PBEsol on HSE06 geometries predicts that the vacancy-lithium pair (V_{N}–Li_{Al}) in w-aluminum nitride (charge 0, spin 1/2, about Cs symmetry, nucleus: N with 4 Al at 1.85 to 1.91 Å, 1.85 Å from the atom with the most spin, mean of 2 alike, the higher in isotropic coupling's size of 2 such) has an isotropic ¹⁴N hfcc of 5.56 MHz, a ¹⁴N anisotropic hyperfine constant b (A∥ = a + 2b) of 1.51 MHz, a CQ(¹⁴N) of 0.32 MHz and a Voronoi spin population of the atom of 0.032 electrons. HSE06 hybrid DFT predicts that manganese replacing gallium (Mn_{Ga}) in wurtzite gallium nitride (charge +1, spin 3/2, about Cs symmetry, nucleus: N with 1 Mn at 1.88 Å and 3 Ga at 2.00 to 2.01 Å, 1.88 Å from the atom with the most spin) has an isotropic ¹⁴N hfcc of -4.00 MHz, a ¹⁴N anisotropic hyperfine constant b (A∥ = a + 2b) of -2.44 MHz, a CQ(¹⁴N) of 1.43 MHz, an EFG asymmetry parameter η of 0.33, a Voronoi spin population of the atom of -0.101 electrons and a s-projected spin magnetization within the atom's PAW sphere of -0.006 electrons. HSE06 hybrid DFT gives the oxygen-carbon pair (O_{N}–C_{N}) in boron nitride (BN) in #216 (charge +1, spin 1/2, about C1 symmetry, nucleus: N with 4 B at 1.56 to 1.59 Å, 2.51 Å from the atom with the most spin) an isotropic ¹⁴N hfcc of 5.54 MHz, a ¹⁴N anisotropic hyperfine constant b (A∥ = a + 2b) of 3.15 MHz, a CQ(¹⁴N) of 0.33 MHz, an EFG asymmetry parameter η of 0.20, a Voronoi spin population of the atom of 0.050 electrons and a s-projected spin magnetization within the atom's PAW sphere of 0.003 electrons. HSE06 hybrid DFT gives rhodium replacing silicon (Rh_{Si}) in β-silicon nitride in #176 (charge 0, spin 1/2, about Cs symmetry, nucleus: N with 2 Si at 1.69 to 1.71 Å and 1 Rh at 1.95 Å, 1.95 Å from the atom with the most spin, mean of 2 alike) an isotropic ¹⁴N hfcc of 6.87 MHz, a ¹⁴N anisotropic hyperfine constant b (A∥ = a + 2b) of 5.52 MHz, a CQ(¹⁴N) of -2.79 MHz, an EFG asymmetry parameter η of 0.85, a Voronoi spin population of the atom of 0.091 electrons and a s-projected spin magnetization within the atom's PAW sphere of 0.004 electrons. DD-PBE0 on HSE06 geometries gives the nitrogen-aluminum pair (N_{O}–Al_{Si}) in sinoite (disilicon dinitride oxide) (charge 0, spin 1, about C1 symmetry, nucleus: N with 3 Si at 1.70 to 1.74 Å, 2.73 Å from the atom with the most spin) an isotropic ¹⁴N hfcc of 3.55 MHz, a ¹⁴N anisotropic hyperfine constant b (A∥ = a + 2b) of 1.79 MHz, a CQ(¹⁴N) of -1.96 MHz and a Voronoi spin population of the atom of 0.057 electrons.